gaseous Cu(OMe)2, name: dimethoxocopper
functional: ωB97M-V without VV10//ωB97X-D3(BJ)
permanent dipole moment (PDM): 0.01 D

gaseous Ti(N(CH3)2)2Cl2
functional: ωB97X-D3(BJ)
electric dipole magnitude: 4.69 D

gaseous IrCl(CO)2, name: dicarbonylchloroiridium
functional: ωB97M-V without VV10//ωB97X-D3(BJ)
permanent dipole moment (PDM): 1.42 D

gaseous RuH2Cl, name: chlorodihydridoruthenium
functional: ωB97M-V without VV10//ωB97X-D3(BJ)
remark: a species has a lower, rearranged form
permanent dipole moment (PDM): 3.66 D